DFT results

| compound | case | method | remark | log10 of the reaction rate per free site in s⁻¹ from the gas at 1 Torr and 400 °C | log10 of the reaction rate per free site in s⁻¹ from the gas at 1 Torr and 600 °C | log10 of the reaction rate per free site in s⁻¹ from the gas at 1 Torr and 800 °C | log10 of the reaction rate per free site in s⁻¹ from the gas at 1 Torr and 1000 °C | common logarithm of the rate constant in s⁻¹ for the adsorbed reactant to cross the barrier at 400 °C | common logarithm of the rate constant in s⁻¹ for the adsorbed reactant to cross the barrier at 600 °C |
|---|---|---|---|---|---|---|---|---|---|
| clean Si(001)-(2×1) under +3.0% biaxial strain | reaction SiH3CH3(g) → SiH2CH3* + H* (dissociative adsorption) at the two atoms of one dimer (bare Si and bare Si), 2.51 nm² supercell | transition-state theory on rev-vdW-DF2//r²SCAN+rVV10 | r2SCAN+rVV10 missed its lab check on barriers | 3.2 | 2.9 | 2.8 | 2.8 | 10.1 | 10.6 |